{"formula": "ZnAl3ZrN5", "sg": "R3m", "xc": "r2SCAN+rVV10 with independent particles and HSE06's gap, where absorption reaches 1 per μm", "remark": "by direct transitions alone, 1.14 eV above the indirect gap", "photon energy at α = 1 × 10⁴ cm⁻¹ [eV]": 3.60}
{"formula": "TaSbO4", "sg": "Pna21", "xc": "r2SCAN+rVV10", "net magnetic moment μ [Bohr magnetons per atom]": 0.00}
{"formula": "BaHf(PO4)2", "sg": "C2/m", "xc": "DFT (r2SCAN)", "mean atomic volume [A^3/atom]": 14.9}
{"formula": "RaSbO3", "sg": "Fm-3m", "xc": "DFT (r2SCAN)", "D_calc [g cm⁻³]": 8.35, "ΔE vs. competing phases [meV/atom]": 65, "E_coh [eV atom⁻¹]": 4.64}